Calculated properties

Within r²SCAN+rVV10, orthorhombic NiPr5Sb2 [Pbam, no. 55] is found to have a mass per unit volume of 7.04 g/cm3, an energy relative to the most stable decomposition products of -12 meV atom⁻¹ and an electronic density of states at the Fermi level N(EF) of 0.64 per eV per atom. Within r²SCAN+rVV10, stannite Cu2CdSnSe4 [I-42m] is found to have a mass per unit volume of 5.78 g/cm3, an energy relative to the most stable decomposition products of 9 meV atom⁻¹, an E_coh per atom of 3.40 eV per atom and an electronic density of states at the Fermi level N(EF) of 0.00 per eV per atom. When it is measured, the density is 5.76 g/cm³ (tetragonal). Within r2SCAN meta-GGA, tetragonal Ga3NiSr [I4mm, no. 107] is found to have a mass per unit volume of 6.17 g/cm3, an energy relative to the most stable decomposition products of 69 meV atom⁻¹, an E_coh per atom of 3.45 eV per atom and an electronic density of states at the Fermi level N(EF) of 0.48 per eV per atom. Within r2SCAN meta-GGA, rhombohedral Al2Zn2Ag [R-3m, no. 166] is found to have a mass per unit volume of 6.24 g/cm3, an energy relative to the most stable decomposition products of 27 meV atom⁻¹, an E_coh per atom of 2.60 eV per atom and an electronic density of states at the Fermi level N(EF) of 0.22 per eV per atom. Within r2SCAN meta-GGA, orthorhombic OsMnDy [Imma, no. 74] is found to have a mass per unit volume of 12.61 g/cm3, an energy relative to the most stable decomposition products of -46 meV atom⁻¹ and an electronic density of states at the Fermi level N(EF) of 0.66 per eV per atom. triclinic ordered GeSe0.25S0.75 [P-1, no. 2] was studied in r²SCAN+D4, where its mass per unit volume equals 4.40 g/cm3 and its energy relative to the most stable decomposition products equals 21 meV atom⁻¹. monoclinic GaNi32B23 [Pm, no. 6] (NM calculation) was studied in r2SCAN meta-GGA, where its mass per unit volume equals 7.78 g/cm3, its E_coh per atom equals 5.53 eV per atom and its electronic density of states at the Fermi level N(EF) equals 0.372 per eV per atom. Within r2SCAN meta-GGA, orthorhombic InRhLu [Pnma, no. 62] is found to have a mass per unit volume of 10.73 g/cm3, an energy relative to the most stable decomposition products of 7 meV atom⁻¹, an E_coh per atom of 4.87 eV per atom and an electronic density of states at the Fermi level N(EF) of 0.44 per eV per atom. monoclinic In3TlS5 [C2/m, no. 12] was studied in r2SCAN meta-GGA, where its mass per unit volume equals 5.38 g/cm3, its energy relative to the most stable decomposition products equals -7 meV atom⁻¹ and its E_coh per atom equals 3.42 eV per atom. Within r2SCAN meta-GGA, monoclinic Pt2Y4GeAs [Pm, no. 6] is found to have a mass per unit volume of 8.15 g/cm3, an energy relative to the most stable decomposition products of 79 meV atom⁻¹, an E_coh per atom of 5.63 eV per atom and an electronic density of states at the Fermi level N(EF) of 0.48 per eV per atom. trigonal W8TiAl15O48 [P312, no. 149] was studied in HSE06 hybrid DFT, where its mass per unit volume equals 6.66 g/cm3 and its energy relative to the most stable decomposition products equals 84 meV atom⁻¹. rhombohedral FeBa16Ge15Si16 [R3, no. 146] was studied in r2SCAN meta-GGA, where its mass per unit volume equals 4.93 g/cm3, its energy relative to the most stable decomposition products equals 74 meV atom⁻¹ and its E_coh per atom equals 4.02 eV per atom. rhombohedral Sr2PbAs2O8 [R-3m, no. 166] was studied in r2SCAN meta-GGA, where its mass per unit volume equals 6.01 g/cm3, its energy relative to the most stable decomposition products equals 5 meV atom⁻¹ and its E_coh per atom equals 4.84 eV per atom. Within r²SCAN+rVV10, rhombohedral Al4CdSb4S [R3m, no. 160] is found to have a mass per unit volume of 4.33 g/cm3, an energy relative to the most stable decomposition products of 16 meV atom⁻¹ and an E_coh per atom of 3.42 eV per atom. Within r2SCAN meta-GGA, monoclinic NiAg24Sb7O32 [C2, no. 5] is found to have a mass per unit volume of 7.63 g/cm3, an energy relative to the most stable decomposition products of 17 meV atom⁻¹ and an E_coh per atom of 3.57 eV per atom. Within r2SCAN meta-GGA, Fe2Co5 [C2/m] is found to have a mass per unit volume of 8.61 g/cm3, an energy relative to the most stable decomposition products of 10 meV atom⁻¹, an E_coh per atom of 4.81 eV per atom and an electronic density of states at the Fermi level N(EF) of 0.70 per eV per atom.